First-principles data

With HSE06 ΔSCF on r2SCAN+rVV10 geometries, we obtain for a surface Ti atom (bonded to 5 O, and to S of the adsorbate; 0.8 Å below the adsorbate-free surface's top heavy atom) beside intact adsorbed thiophene on pristine (101) facet of anatase TiO2 (surface coverage 0.86 nm⁻²) (remark: its lab check passed, but had no case like this; less sure, as electrons probably drifted into a level that the hole pulls down; less sure for a transition metal in a compound) a Ti 2p3/2 core-level shift with respect to the substrate line of -0.18 eV.